Computed values

When 3-hexyne adsorbed on bare θ-TaN(0001), ending in Ta (molecular adsorption, coverage 1.12 nm⁻²) is calculated with r²SCAN+rVV10 (remark: the surface is metastable, as it has a lower form), the minimum C-Ta distance between adsorbate C and surface Ta is 2.25 Å, the minimum H-Ta distance between adsorbate H and surface Ta is 2.25 Å, the maximum adsorption-induced C–C bond length change is 0.227 Å and the largest change in C-H bond length on adsorption is 0.039 Å.